DFT results

LAK run on In2AlP2As (space group Cm, no. 8) finished: calculated E_gap = 1.9 eV
hybrid DFT (HSE06) run on K5AuAs2 (space group R-3m, no. 166) finished: calculated E_gap = 1.4 eV
LDA (VWN) run on lithium peroxide (space group P63/mmc, no. 194), from an initial WZ structure finished: calculated E_gap = 0.0 eV
rVV10 run on C10H22MgN4O16P4 (space group P-1, no. 2), at p = 4 GPa finished: calculated E_gap = 4.2 eV
RS-DDH run on chlorotrifluoromethane (space group Cmc21, no. 36) finished: calculated E_gap = 11.9 eV
AM05 run on Pb3MgSe4 (space group R-3m, no. 166), uniaxial strain ε = +1.5% along [1-100] finished: calculated E_gap = 0.4 eV
TASK run on W2SSeTe2 (space group P3m1, no. 156) finished: calculated E_gap = 0.2 eV
rVV10 run on C7H5NS5 (space group P-1, no. 2), -1.5% [100] uniaxial strain, lateral dimensions fixed finished: calculated E_gap = 0.9 eV
HSEsol run on laitakarite (Bi4Se3) (space group R-3m), +2.4% uniaxial strain along [0001] finished: calculated E_gap = 0.0 eV
GW (G₀W₀@r2SCAN) run on Mg3Nb6O11 (space group P-3m1, no. 164), +0.75% (10-10) biaxial strain finished: calculated E_gap = 1.1 eV
DD-r2SCANH run on chlorine azide (space group Cmc21, no. 36) finished: calculated E_gap = 6.0 eV
GFN1-xTB (tight binding) run on W2MoS4Se2 (space group P-6m2, no. 187) (remark: doubtful: it relaxed to a cell whose proportions differ from the given one's by over 8%) finished: calculated E_gap = 1.5 eV
hybrid DFT (HSE06) run on InGaAsSb (space group Pmmn, no. 59), using the InAlAsSb cell parameters finished: calculated E_gap = 0.0 eV
DSH run on Li2HfZr3N6 (space group Cm) finished: calculated E_gap = 3.1 eV
WC run on GaAlBi2 (space group Aem2, no. 39) finished: calculated E_gap = 0.0 eV
LAK run on Be2Hf (space group P6/mmm, no. 191), uniaxial strain ε = +2.25% along [11-20] finished: calculated E_gap = 0.0 eV
DFT (r2SCAN) run on PtGeNiSi3 (space group Pm), on the lattice of PtPdNiSi3 finished: calculated E_gap = 0.0 eV
N12 run on Sr2Ag2PSb (space group P-6m2), at 2 GPa finished: calculated E_gap = 0.0 eV
DFT (r2SCAN) run on Pb4GeSi7 (space group P3m1), at 2 GPa finished: calculated E_gap = 0.0 eV
DFT (PBEsol) run on Hg8SeTe7 (space group Pmm2), -2.4% biaxial strain in the (001) plane finished: calculated E_gap = 0.0 eV
SCAN+rVV10 run on SbPSe (space group P4/nmm) finished: calculated E_gap = 0.0 eV
r2SCAN+D3(BJ) run on Ba3Al2O6 (space group I4/mmm, no. 139) finished: calculated E_gap = 1.9 eV
DFT (PBEsol) run on YTaN2 (space group P63/mmc, no. 194) finished: calculated E_gap = 0.0 eV
rev-vdW-DF2 run on MgCoO2 (space group P4/mmm, no. 123) (remark: not the ground state) finished: calculated E_gap = 0.0 eV